{"compound": "CsN3", "space_group": "R-3m, rhombohedral", "method": "GW (G₀W₀@HSE06)", "computed band-gap energy [eV]": 6.68}